wurtzite InP (P63mc)
functional: GFN1-xTB (tight binding)
single-crystal elastic constant C44: 20.21 GPa
isotropic Poisson ratio (VRH): 0.333
empirical-model Hv: 3.839 GPa
isotropic aggregate V_P: 4.737 km s⁻¹
transverse wave speed c_T in a polycrystalline solid: 2.368 km s⁻¹
Debye temperature Θ_D from the average sound velocity: 264.6 K
lab value: InP (F-43m): Poisson's ratio 0.36, transverse speed of sound 3.1 km/s; InP (cubic, F-43m): Knoop hardness 535 kgf/mm² (298 K), Debye temperature 420 K (300 K); InP (zincblende, F-43m): longitudinal speed of sound 5.13 km/s (300 K)

rhombohedral CaAl₂HfO₆ (R32)
functional: GGA-PBE
ρ_calc: 6.036 g/cc
nearest-neighbor distance averaged over all atoms: 1.953 Å
unit-cell edge length a: 5.262 Å
cell length c: 12.69 Å
mean distance between the calcium site and the 12 closest atoms: 2.649 Å

rhombohedral Sn₂SeTe (R-3m)
functional: GGA-PBE
V/N: 30.1 Å3/atom

B20 manganese silicide (P2₁3)
functional: optB88-vdW
density of states within about 0.2 eV of the Fermi energy: 0.681 states/eV per atom
spin polarization near the Fermi level: -39.73 %
largest local magnetic moment (spin contribution): 0.956 μ_B
lab value: ordered moment 0.4 μB (cubic B20, for Mn, helimagnetic ordered state)

rhombohedral Cs₄MgAs₂Cl₁₂ (R-3m), +0.5% (10-10) biaxial strain
functional: PBE+D3(BJ)
remark: doubtful
m_e*: 0.55 m_0

hexagonal LuCdGe (P6₃mc)
functional: AM05
remark: doubtful
density of states within about 0.2 eV of the Fermi energy: 0.366 states/eV per atom

hexagonal AgTiAl₂ (P-6m2)
functional: DFT-LDA
ΔE_f: -0.26 eV per atom

cubic NiPt (Pm-3m), P = 1.5 GPa
functional: r²SCAN
V/N: 12.9 Å3/atom

orthorhombic Sr₂PdO₃ (Immm), +2% strain along the [001] axis, no transverse cell relaxation
functional: WC
remark: doubtful: the gap is so narrow that the bands may be crossed or inverted
calculated smallest direct gap: 0.495 eV

tetragonal zirconium(IV) oxide (P4₂/nmc), [110] axis strained uniaxially by -1.5%
functional: HSE06@PBE
calculated smallest direct gap: 6.146 eV
lab value: ZrO2 (tetragonal, P42/nmc): smallest direct gap 5.87 eV (film, nanostructure, 5 nm layers in Al2O3 nanolaminate, Al2O3 absorption subtracted, optical transmission and reflection)

germanium(IV) selenide, 2D sheet, +3.2% equibiaxial in-plane strain
functional: PBE+D3
lowest zone-center optical phonon frequency (negative if imaginary): 89.50 cm^-1

tetragonal Ga₄Al₂P₃Bi₃ (P-4m2)
functional: GGA-PBE
ρ_calc: 5.494 g/cc
nearest-neighbor distance averaged over all atoms: 2.526 Å
unit-cell edge length a: 4.201 Å
cell length c: 18.03 Å
mean distance between the bismuth site and the 4 closest atoms: 2.708 Å

tetragonal GaAl₂F₉ (P4/mmm), [110] axis strained uniaxially by -0.5%
functional: vdW-DF-C09
calculated bandgap energy: 4.92 eV

hexagonal ScGa₂AlO₆ (P-6m2)
functional: r2SCAN+rVV10
V/N: 10.5 Å3/atom

monoclinic Sn₂GeSi₃N₈ (Pm)
functional: PBE+D3
remark: doubtful: it includes the strain energy of another functional's geometry
ΔE_f: -0.36 eV per atom

orthorhombic TiNbO₄ (Cmmm)
functional: GGA-PBE
unit-cell edge length a: 6.682 Å
b-axis lattice constant: 6.823 Å
cell length c: 2.984 Å
ρ_calc: 4.998 g/cc
nearest-neighbor distance averaged over all atoms: 2.003 Å

monoclinic MnFe₂Ni (C2/m)
functional: GGA-PBEsol
remark: doubtful
ΔE_f: 0.05 eV per atom

hafnium(IV) sulfide, 2D sheet
functional: DFT-LDA
calculated smallest direct gap: 1.886 eV

monoclinic Hf₂TiGeSi₄ (Pm), [010] axis strained uniaxially by +2.4%
functional: r²SCAN
density of states within about 0.2 eV of the Fermi energy: 0.434 states/eV per atom

orthorhombic Ru₁₁Mo (Pmm2), [100] axis strained uniaxially by +2%
functional: CHGNet 0.3.0 (machine-learned potential)
energy relative to the unstrained structure: 2.708 meV per atom
axial stress under uniaxial loading (tensile positive): 2.743 GPa

RbPtCrF7 (Cmcm)
functional: PBE+U
magnetic moment: 0.40 μB per atom

orthorhombic Ta₂NbSi₆ (C222), +1.6% (001) biaxial strain
functional: GGA-PBE
unit-cell edge length a: 4.884 Å
b-axis lattice constant: 8.463 Å
cell length c: 6.565 Å
ρ_calc: 7.629 g/cc
nearest-neighbor distance averaged over all atoms: 2.585 Å
shortest bond length from Nb to its first coordination sphere: 2.618 Å

monoclinic YGaAlN₃ (Cm)
functional: AM05
calculated bandgap energy: 2.30 eV

rhombohedral Zn₂SnGeO₆ (R3)
functional: DFT-LDA
m_e*: 0.22 m_0